compound	symmetry	case	method	remark	shortest Cd–N bond length, q = -3 [angstrom]	off-center distance of the Cd dopant, charge state -3 [angstrom]
Al₇BN₈	Cm	Cd_Al center, alloy with ordered site occupancy, 4b crystallographic site with 4 adjacent nitrogen atoms, 1.90 Å away on average	DD-RSH-CAM	this charge state isn't settled	2.12	0.08